LDA on r2SCAN+rVV10 geometries run on RuAl/Hf0.5Zr0.5O2/RuAl capacitor (polar Pca2_1 (001) film, (110) electrodes, short-circuited), 6 cation planes thick, ordered alloy, CsCl-type RuAl strained to fit the film, abrupt single-domain model, polarization counted from cubic fluorite (remark: not checked against measurements; the film is so thin that its interfaces distort its middle) finished: electric field across the film thickness (negative when opposing the polarisation) = -0.7 MV/cm
RPBE on rescaled rev-vdW-DF2 geometries run on one arsenic atom incorporated on the iridium sublattice of IrSi at 0.6 Å below the silicon-terminated (011) face, axes b < a < c, As relaxes off the site (remark: the same calculation in rev-vdW-DF2 missed its lab check on pure metals; reference state: a whole plane shifted sideways, so it may depend on the slab's size) finished: energy of segregation from the corresponding site 3.5 Å deep to this site (negative if favorable) = -1.47 eV
ωB97X-D3(BJ) run on gaseous PbS, name: lead monosulfide finished: zero point energy (ZPE) = 0.030 eV, vibrational constant ω_e = 487 1/cm
RPBE run on Si substituting for Al at the Σ5 (310)[001] symmetric tilt grain boundary in NiAl with the CsCl structure, one solute atom per 0.78 nm² (remark: not checked against measurements) finished: energy of the solute at its most stable segregation site minus that on a substitutional site in bulk NiAl = -0.25 eV
r2SCAN+rVV10 run on non-crystalline Hf2Si2O5N2, reaction Si-O + HF → Si-F + H-O of one molecule with one Si-O bond, at one 1.68 Å bond picked as typical, with the attacked Si bonded to 2 O and 2 N, and the leaving O to 1 Si and 2 Hf at angles of 92° and 127° to the bond (remark: barely checked against measurements; a learned potential made the glass; other bonds change too; probably about 0.2 eV too low, to judge by coupled cluster on molecules; the search is unsure in glasses with a metal; the highest of 2 saddles; the attacked bond doesn't fully break; a higher saddle may lie on the way) finished: transition-state energy relative to the gas-phase molecule and pristine glass = 0.74 eV, ΔE‡ relative to the molecule's lowest minimum beside the bond = 1.17 eV
DFT-r2SCAN run on an O vacancy with added H near the interface of amorphous Al2O3 on amorphous InGaZnO4, 2.5 Å into the amorphous InGaZnO4 from interface 2 (remark: one site in one model; a nearby site is lower; a lower state of another sort isn't counted; a lower structure may be missing; the passivant doesn't stay bonded at the defect; includes a wider rearrangement of the stack; its depth differs with its charge; not checked against measurements) finished: energy required to remove the H atom to a free atom, with the Fermi level at the VBM of amorphous InGaZnO4 = 5.47 eV, energy required to remove the H atom to a free atom, with the Fermi level at midgap of amorphous InGaZnO4 = 4.71 eV
r2SCAN+rVV10 run on amorphous Si3N4, surface groups: 4.3 NH2/nm² + 4.3 NH/nm², tricarbonyl(trimethylenemethane)ruthenium adsorbed on a full inhibitor layer of benzoic acid (bound by PhCOOH + NH2* → C7H5O2* + NH3; 4.3 per nm²), 1.16 nm² cell (remark: one patch of a glass that a learned potential made; the slab has a lower form) finished: shortest C–H distance between the molecule and an inhibitor (C in the molecule, H in the inhibitor) = 2.68 Å, z(Ru, precursor) − z(top heavy atom, undisturbed layer) = 2.3 Å, net charge of the adsorbed molecule by Bader charge analysis = -0.01 e
RPBE on rescaled r2SCAN geometries run on tantalum monoarsenide (TaAs) in I41md, No. 109, free-standing 0.67 nm thick (112) film, 6 atomic layers, unlike faces with the top one Ta-terminated, 300 K, current along [11-1] (remark: not checked against measurements; functionals differ widely on its moments) finished: Sharvin conductance per unit width with E_F shifted by -0.2 eV = 2.65 G₀/nm, Sharvin conductance per unit width with E_F shifted by -0.1 eV = 2.58 G₀/nm, Sharvin conductance per unit width with E_F shifted by +0.1 eV = 2.29 G₀/nm, Sharvin conductance per unit width with E_F shifted by +0.2 eV = 3.13 G₀/nm